Calculated properties

a 5-layer stack of MoS2 in AbA BcB CaC BcB AbA stacking (sites lettered from the bottom, anions in capitals) was studied in r2SCAN+rVV10, where its interlayer distance between the facing atomic planes of layers 1 and 2 from the bottom equals 3.101 Å, its interlayer distance between the facing atomic planes of layers 2 and 3 from the bottom equals 3.093 Å, its interlayer distance between the facing atomic planes of layers 3 and 4 from the bottom equals 3.093 Å and its interlayer distance between the facing atomic planes of layers 4 and 5 from the bottom equals 3.101 Å.
Within optB86b-vdW, a 5-layer stack of WS2 in AbA BcB CaC AbA BaB stacking (sites lettered from the bottom, anions in capitals) (remark: not checked against measurements) is found to have an interlayer distance between the facing atomic planes of layers 1 and 2 from the bottom of 3.066 Å, an interlayer distance between the facing atomic planes of layers 2 and 3 from the bottom of 3.065 Å, an interlayer distance between the facing atomic planes of layers 3 and 4 from the bottom of 3.065 Å and an interlayer distance between the facing atomic planes of layers 4 and 5 from the bottom of 3.074 Å.
a 5-layer stack of BN in Ab Bc Cb Ba Ab stacking (sites lettered from the bottom, anions in capitals) was studied in r2SCAN+rVV10, where its interlayer distance between the facing atomic planes of layers 1 and 2 from the bottom equals 3.278 Å, its interlayer distance between the facing atomic planes of layers 2 and 3 from the bottom equals 3.272 Å, its interlayer distance between the facing atomic planes of layers 3 and 4 from the bottom equals 3.262 Å and its interlayer distance between the facing atomic planes of layers 4 and 5 from the bottom equals 3.288 Å.
a 5-layer stack of WSe2 in AbA BcB CaC BcB AbA stacking (sites lettered from the bottom, anions in capitals) was studied in LDA (remark: not checked against measurements), where its interlayer distance between the facing atomic planes of layers 1 and 2 from the bottom equals 3.078 Å, its interlayer distance between the facing atomic planes of layers 2 and 3 from the bottom equals 3.085 Å, its interlayer distance between the facing atomic planes of layers 3 and 4 from the bottom equals 3.085 Å and its interlayer distance between the facing atomic planes of layers 4 and 5 from the bottom equals 3.078 Å.
Within r2SCAN+rVV10, a 4-layer stack of InSe in AbbA BccB CaaC AccA stacking (sites lettered from the bottom, anions in capitals) is found to have an interlayer distance between the facing atomic planes of layers 1 and 2 from the bottom of 3.120 Å, an interlayer distance between the facing atomic planes of layers 2 and 3 from the bottom of 3.114 Å and an interlayer distance between the facing atomic planes of layers 3 and 4 from the bottom of 3.166 Å.
a 7-layer stack of H-MoTe2 in AbA BcB CaC AbA BcB CaC AbA stacking (sites lettered from the bottom, anions in capitals) was studied in optB86b-vdW (remark: not checked against measurements), where its interlayer distance between the facing atomic planes of layers 1 and 2 from the bottom equals 3.446 Å, its interlayer distance between the facing atomic planes of layers 2 and 3 from the bottom equals 3.450 Å, its interlayer distance between the facing atomic planes of layers 3 and 4 from the bottom equals 3.450 Å, its interlayer distance between the facing atomic planes of layers 4 and 5 from the bottom equals 3.450 Å, its interlayer distance between the facing atomic planes of layers 5 and 6 from the bottom equals 3.450 Å and its interlayer distance between the facing atomic planes of layers 6 and 7 from the bottom equals 3.447 Å.
Within optB86b-vdW, a stack of MoS2, WS2 and MoS2 (bottom to top) in AbA CaC AcA stacking (sites lettered from the bottom, anions in capitals, strained to a common lattice) (remark: not checked against measurements) is found to have an interlayer distance between the facing atomic planes of layers 1 and 2 from the bottom of 3.053 Å and an interlayer distance between the facing atomic planes of layers 2 and 3 from the bottom of 3.066 Å.
Within rev-vdW-DF2, few-layer MoSe2 (N = 4, stacking order AbA BcB AbA BcB) (sites lettered from the bottom, anions in capitals) (remark: not checked against measurements) is found to have an interlayer distance between the facing atomic planes of layers 1 and 2 from the bottom of 3.153 Å, an interlayer distance between the facing atomic planes of layers 2 and 3 from the bottom of 3.156 Å and an interlayer distance between the facing atomic planes of layers 3 and 4 from the bottom of 3.156 Å.